1. antifluorite Li2S (space group Fm-3m), (111) surface: r2SCAN specific surface energy 0.4 J m-2
2. ScSBr(001) (space group Pmmn): r2SCAN+rVV10 specific surface energy 0.1 J m-2
3. LaScSe3 (space group Pnma), (121) surface: r2SCAN+rVV10 specific surface energy 0.8 J m-2
4. Ni₄As₃P₂(101̄1) (space group P6̄m2), treated as non-magnetic: r2SCAN specific surface energy 0.9 J m-2